With r2SCAN, we obtain for Sr2TaIr4Ge3 in P-4m2, No. 115 a states at Fermi level with spin-orbit coupling of 0.47 per eV per atom.
With r2SCAN, we obtain for Mg2Ga2Sn in P4/mbm a states at Fermi level with spin-orbit coupling of 0.35 per eV per atom.
Calculations on Mn2Pd8Te in Immm, No. 71 with r2SCAN yield a states at Fermi level with spin-orbit coupling of 0.36 per eV per atom.
Calculations on Sr3Ir2Ga4 in C2/m, No. 12 with r2SCAN yield a states at Fermi level with spin-orbit coupling of 0.58 per eV per atom.
Calculations on Sc2TiAuN in P4/mmm, No. 123 with r2SCAN yield a states at Fermi level with spin-orbit coupling of 0.57 per eV per atom.
Calculations on Ta2NiSe4S2 in C2/m with r2SCAN+rVV10 yield a states at Fermi level with spin-orbit coupling of 0.17 per eV per atom.
With r2SCAN, we obtain for Mg2Pt5ZnB2 in P4/mbm, No. 127 a states at Fermi level with spin-orbit coupling of 0.32 per eV per atom and a cohesive energy with spin-orbit coupling of 4.87 eV/atom.
With r2SCAN, we obtain for CaPu2F7 in R-3m, No. 166 a states at Fermi level with spin-orbit coupling of 0.78 per eV per atom.
With r2SCAN, we obtain for Au3InSn in P21/m a states at Fermi level with spin-orbit coupling of 0.36 per eV per atom.
With r2SCAN, we obtain for Ni5Pt2 in C2/m, No. 12 a states at Fermi level with spin-orbit coupling of 1.09 per eV per atom and a cohesive energy with spin-orbit coupling of 4.81 eV/atom.
Calculations on Zr2Ir2Sn in P4/mbm, No. 127 with r2SCAN yield a states at Fermi level with spin-orbit coupling of 0.22 per eV per atom.
Calculations on Sr2NiAuP2 in P-6m2, No. 187 with r2SCAN yield a states at Fermi level with spin-orbit coupling of 0.29 per eV per atom.
Calculations on RbNa2HfCl8 in P2/m, No. 10 with r2SCAN+rVV10 yield a states at Fermi level with spin-orbit coupling of 0.05 per eV per atom and a cohesive energy with spin-orbit coupling of 3.63 eV/atom.
Calculations on Ca2LaIr2 in Immm, No. 71 with r2SCAN yield a states at Fermi level with spin-orbit coupling of 0.54 per eV per atom and a cohesive energy with spin-orbit coupling of 4.62 eV/atom.
Calculations on Pd6PtIn in C2/m, No. 12 with r2SCAN yield a states at Fermi level with spin-orbit coupling of 1.00 per eV per atom.
Calculations on HfZr2Ir2PdAl3 in Amm2, No. 38 with r2SCAN yield a states at Fermi level with spin-orbit coupling of 0.44 per eV per atom.
With r2SCAN, we obtain for CaPtGa2 in Cmcm, No. 63 a states at Fermi level with spin-orbit coupling of 0.41 per eV per atom.
With r2SCAN+U, we obtain for Bi2CuIrO6 in P-1, No. 2 a states at Fermi level with spin-orbit coupling of 0.26 per eV per atom.
With r2SCAN, we obtain for SrReON2 in P1 a states at Fermi level with spin-orbit coupling of 0.17 per eV per atom.
Calculations on RbNpO3 in Pm-3m, No. 221 with r2SCAN yield a states at Fermi level with spin-orbit coupling of 0.17 per eV per atom.
With r2SCAN, we obtain for Y3Rh2PtIn3 in P-62m, No. 189 a states at Fermi level with spin-orbit coupling of 0.55 per eV per atom.
Calculations on YMgPt2Zn2 in P-3m1, No. 164 with r2SCAN yield a states at Fermi level with spin-orbit coupling of 0.32 per eV per atom and a cohesive energy with spin-orbit coupling of 4.00 eV/atom.
Calculations on Np2Rh3Pt3 in Pmmm, No. 47 with r2SCAN yield a states at Fermi level with spin-orbit coupling of 1.06 per eV per atom.
Calculations on Y2Pd4InSn3 in P-4m2, No. 115 with r2SCAN yield a states at Fermi level with spin-orbit coupling of 0.48 per eV per atom.